Simulation summary

| Crystal | Symmetry | Functional | Remark | Computed absorption onset relative to the band gap [eV] | Direct absorption onset at α = 10 μm⁻¹ [eV] | Direct optical absorption coefficient α at λ = 589 nm [per μm] | Ideal solar cell efficiency for a 0.5 μm thick absorber with direct absorption only [%] |
|---|---|---|---|---|---|---|---|
| N2TeS2 | #12 | r2SCAN+rVV10 shifted to the HSE06 gap | - | 0.72 | 1.83 | 11 | 13.8 |
| Rb2TbBiSe4 | P2/m | r2SCAN+rVV10 shifted to the HSE06 gap | 4f levels left out | 0.30 | 3.19 | 0.00 | 8.1 |
| RbLaPdO3 | C2/m | r2SCAN shifted to the HSE06 gap | - | 1.13 | 3.54 | 0.00 | 2.7 |
| MnZrS4 | #10 | r2SCAN+rVV10 shifted to the HSE06 gap | - | 0.48 | 1.50 | 29 | 15.8 |
| SrNiN3 | C2/m | r2SCAN shifted to the HSE06 gap | - | 0.46 | 2.24 | 1.8 | 18.1 |
| Sr7GeN6 | #60 | r2SCAN shifted to the HSE06 gap | - | 0.25 | 3.19 | 0.00 | 14.3 |
| FeTe2O5 | #33 | r2SCAN+U shifted to the HSE06 gap | - | 0.14 | 3.98 | 0.00 | 10.9 |
| CaLa2Te4 | P2/m | r2SCAN+rVV10 shifted to the HSE06 gap | - | 0.76 | 2.39 | 0.85 | 13.6 |
| HoBi2O4I | P4/mmm | r2SCAN shifted to the HSE06 gap | 4f levels left out | 0.54 | 3.58 | 0.00 | 6.2 |
| SrMoAsO6 | #149 | r2SCAN+U shifted to the HSE06 gap | - | 0.32 | 3.43 | 0.00 | 13.6 |
| potassium hexaiodoplatinate (K2PtI6) | #128 | r2SCAN shifted to the HSE06 gap + spin-orbit coupling | - | 0.17 | 1.74 | 30 | 27.9 |
| K2LiAgTe2 | #72 | r2SCAN+rVV10 shifted to the HSE06 gap | - | 0.10 | 3.33 | 0.00 | 12.0 |
| iron arsenic sulfide (FeAsS) | #14 | r2SCAN shifted to the HSE06 gap | - | 0.37 | 1.75 | 16 | 21.6 |
| CuInHfSe3 | #63 | r2SCAN shifted to the HSE06 gap | - | 0.09 | 2.26 | 6.4 | 30.4 |
| 4H-germanium | - | r2SCAN shifted to the HSE06 gap | - | 0.25 | 2.12 | 9.2 | 15.1 |
| Ti2CoIrSb2 | #6 | r2SCAN shifted to the HSE06 gap | - | 0.55 | 2.13 | 9.3 | 18.4 |
| Fe2TiO4 | C2/c | r2SCAN+U shifted to the HSE06 gap | - | 0.30 | 2.51 | 0.51 | 16.8 |
| SrAg2RuCl8 | #2 | r2SCAN+rVV10 shifted to the HSE06 gap | - | 0.04 | 1.26 | 8.9 | 32.0 |
| CeBr3Cl | Imma | r2SCAN+rVV10 shifted to the HSE06 gap | - | 0.23 | 2.61 | 0.32 | 17.4 |
| KY3Ag2Se6 | C2/m | r2SCAN+rVV10 shifted to the HSE06 gap | - | 0.53 | 3.34 | 0.00 | 4.2 |
| Ca2AsBr | #15 | r2SCAN+rVV10 shifted to the HSE06 gap | - | 0.26 | 2.74 | 0.00 | 13.4 |
| TlIrH2Cl8 | #2 | r2SCAN+rVV10 shifted to the HSE06 gap | - | 0.18 | 2.53 | 0.00 | 15.9 |
| Ag3MnSc3S8 | #166 | r2SCAN shifted to the HSE06 gap | - | 0.21 | 2.31 | 5.7 | 21.1 |
| WO2F | Pc | r2SCAN+U shifted to the HSE06 gap | - | 0.28 | 0.67 | 17 | 4.1 |